Calculated properties

Compound  Symmetry  System  Method  Remark  Smallest-magnitude principal value of the ²⁹Si hyperfine tensor [MHz]  ²⁹Si A-tensor principal component of second-largest magnitude [MHz]  Largest-magnitude principal component of A(²⁹Si) [MHz]
3C-SiC  #216  Be dopant on a Si site (Be(Si)), 3C polytype, charge -1, spin 1/2, about C3v symmetry, nucleus: Si with 4 C at 1.86 to 1.90 Å, 1.86 Å from the atom with the most spin, mean of 3 alike  HSE  the isotropic part lacks core polarization  25.5  26.1  28.0
diamond cubic Si  #227  Pt-Ga pair (Pt(Si)–Ga(Si)), charge 0, spin 1/2, about Cs symmetry, nucleus: Si with 3 Si at 2.34 to 2.36 Å and 1 Pt at 2.35 Å, 2.35 Å from the atom with the most spin  HSE  the isotropic part lacks core polarization  -57.1  -58.0  -135